{"compound": "P6_3/mcm Ti5Si3(10-10)/Pnma NiSi(111) interface", "method": "r2SCAN+rVV10", "ideal work of separation [J/m2]": 4.46, "shortest interfacial contact distance [Å]": 2.21, "work function difference (Ti5Si3 minus NiSi) [eV]": -0.841}
{"compound": "R3m MoS2(0001)/Pm-3m LaAlO3(110) interface", "method": "r2SCAN+rVV10", "ideal work of separation [J/m2]": 0.423, "shortest interfacial contact distance [Å]": 2.84, "interface dipole [eV]": 0.157}